| compound | symmetry | method | result |
|---|---|---|---|
| Al1 Cu4 La2 Si3 | P-4m2, no. 115 | r2SCAN meta-GGA | interband part of Im ε(ω) at a photon energy of 0.5 eV 60; interband part of Im ε(ω) at a photon energy of 0.75 eV 27; interband part of Im ε(ω) at a photon energy of 1 eV 19; interband part of Im ε(ω) at a photon energy of 1.25 eV 14; interband part of Im ε(ω) at a photon energy of 1.5 eV 15; interband part of Im ε(ω) at a photon energy of 2 eV 16 |
| Bi1 Ge2 La2 | Cmmm, no. 65 | r²SCAN+rVV10 | worst-axis ρ<sub>0λ</sub> 38.7 ×10⁻¹⁶ Ω m² |